Calculated properties

| Crystal | Space group | Case | Method | Remark | Result |
|---|---|---|---|---|---|
| InHCl | I4/mmm | - | HSE06 hybrid DFT | - | frequency of the lowest Γ-point optical mode (negative values denote imaginary frequencies) 25.46 cm⁻¹ |
| ScLiS₂ | P-3m1 | - | PET-OMAD-S (machine-learned potential) | - | formation energy from the elements -1.82 eV atom⁻¹ |
| Bi₂O₂Te | I4/mmm | (110)-plane biaxial strain: +1.6% | HSE06 hybrid DFT | without LO-TO splitting | highest phonon wavenumber at q = 0 (without LO–TO splitting) 407 cm⁻¹ |
| Zr₄BN₃ | Pm-3m | - | DFT-LDA | - | N(E) within ~0.2 eV of E_F 0.318 states/eV per atom |
| InGaPAs | P3m1 | - | HSE06 hybrid DFT | - | theoretical electronic band gap 1.10 eV |
| Si₂Ge₃C | Imm2 | shear strain of +2.25% between the [010] and [100] directions | r2SCAN meta-GGA | - | mean nearest-neighbor separation 2.140 Å; minimum first-shell distance around Si 2.353 Å; longest Si bond length in the first coordination shell 2.398 Å |
| LiScO₂ | P6₃/mmc | - | r²SCAN+D3(BJ)-ATM | - | formation energy from the elements -3.10 eV atom⁻¹ |
| Nb3CuAu2Zn6 | Cmmm | - | HSE06 hybrid DFT | - | frequency of the lowest Γ-point optical mode (negative values denote imaginary frequencies) 52.70 cm⁻¹ |